Calculated properties

Task: estimate the r2SCAN + T-matrix and Boltzmann transport result for a hydrogen dopant on a carbon site in 4H-carborundum (4H, C k site, -1 charge state, off-center H, free-carrier scattering neglected, directionally averaged) (remark: this method missed its lab check on dopants that give free carriers; the defect's scattering is probably a little low; rough, as a distortion around the defect is nearly unstable).
Answer: k_L (300 K, defect conc. 1e17 cm⁻³) 425 W/(m K), lattice thermal conductivity at 300 K for a defect concentration of 1 × 10¹⁸ cm⁻³ 394 W/(m K), phonon thermal conductivity at 300 K and a defect density of 1 × 10¹⁹ cm⁻³ 269 W/(m K) and lattice thermal conductivity (LTC) with 1 × 10^20 defects/cm^3 at T = 300 K 103 W/(m K)